{"compound": "Hf(OMe)4 adsorbed on bare W(110)", "system": "coverage 0.88 per nm², intact", "method": "vdW-DF2", "shortest bond from adsorbate Hf to surface W [Å]": 2.84}